{"compound": "bismuthyl iodide", "space_group": "#63", "method": "r²SCAN+rVV10", "mass per unit volume [g cm⁻³]": 7.51, "energy above the convex hull of competing phases [meV atom⁻¹]": 14, "cohesive energy [eV/atom]": 3.37, "measured": "BiOI (tetragonal, P4/nmm): density 7.922 g/cm³ (298 K)"}
{"compound": "Li₂SrAs₂", "space_group": "#139", "method": "r²SCAN", "mass per unit volume [g cm⁻³]": 4.07, "energy above the convex hull of competing phases [meV atom⁻¹]": -15, "cohesive energy [eV/atom]": 3.13}
{"compound": "cesium trifluorostannate", "space_group": "#160", "method": "r²SCAN", "mass per unit volume [g cm⁻³]": 4.49, "energy above the convex hull of competing phases [meV atom⁻¹]": 57, "cohesive energy [eV/atom]": 3.97}
{"compound": "NaCo₅CrS₇", "space_group": "#156", "method": "r²SCAN", "mass per unit volume [g cm⁻³]": 3.93, "energy above the convex hull of competing phases [meV atom⁻¹]": 25, "cohesive energy [eV/atom]": 4.19}
{"compound": "HgCdO₂", "space_group": "#12", "method": "r²SCAN", "mass per unit volume [g cm⁻³]": 8.88, "energy above the convex hull of competing phases [meV atom⁻¹]": -17, "cohesive energy [eV/atom]": 2.66}
{"compound": "Li₃AlMo₂O₆", "space_group": "#160", "method": "r²SCAN+U", "mass per unit volume [g cm⁻³]": 5.15, "DOS at E_F [per eV per atom]": 0.06}
{"compound": "KVI₃", "space_group": "#70", "method": "r²SCAN+U+rVV10", "mass per unit volume [g cm⁻³]": 4.06, "energy above the convex hull of competing phases [meV atom⁻¹]": 84}
{"compound": "RuVO2F6", "space_group": "Pc", "method": "r²SCAN+U", "mass per unit volume [g cm⁻³]": 3.88}
{"compound": "Y2RhPd", "space_group": "Fm-3m", "method": "r²SCAN", "mass per unit volume [g cm⁻³]": 7.78, "energy above the convex hull of competing phases [meV atom⁻¹]": 17, "cohesive energy [eV/atom]": 5.33, "DOS at E_F [per eV per atom]": 0.51}
{"compound": "tetragonal bismuthyl bromide", "space_group": "#129", "method": "GGA-PBE", "mass per unit volume [g cm⁻³]": 6.87, "energy above the convex hull of competing phases [meV atom⁻¹]": -53, "cohesive energy [eV/atom]": 3.47, "measured": "density 8.08 g/cm³ (288 K)"}
{"compound": "KFeI4", "space_group": "P4/nbm", "method": "r²SCAN+rVV10", "mass per unit volume [g cm⁻³]": 4.02, "energy above the convex hull of competing phases [meV atom⁻¹]": 18, "cohesive energy [eV/atom]": 2.72}
{"compound": "Na2Ca3Ta2O9", "space_group": "R32", "method": "GGA-PBE", "mass per unit volume [g cm⁻³]": 4.84, "energy above the convex hull of competing phases [meV atom⁻¹]": 66, "cohesive energy [eV/atom]": 6.00}